First-principles data

According to MACE-MPA-0 (machine-learned potential), the (0001) surface plane of α-dititanium trioxide (4.7 Å thick) has a γ_surf of 1.24 J/m2.
At the PET-MAD-S 1.6 (machine-learned potential) level, the (110) surface plane of cubic zinc monosulfide (11.4 Å thick) shows a γ_surf of 0.55 J/m2.